Formula, Case, Theory, Remark, net Ni GPC at 200 °C [atoms/nm²], net Si GPC at 200 °C [atoms/nm²]
"thermal ALD of NiSi on Ni/Si-terminated NiSi(111) from Ni(iPr-dad)2, then Si3H8", "doses: 10 Pa for 2 s then 100 Pa for 10 s, with 5 s purges, iPr-dad: 1,4-diisopropyl-1,4-diazabutadiene", a mean-field microkinetic model on optB88-vdW//rev-vdW-DF2 (worse than guessing on published processes), "this model missed its lab check; growth from the precursor alone may be false; the model has no sink for the precursor's carbon, so any that stays limits growth; no growth of NiSi, with solid Si3N4 favoured; that may be false, as this functional puts deposition too far uphill", 0.00, 0.00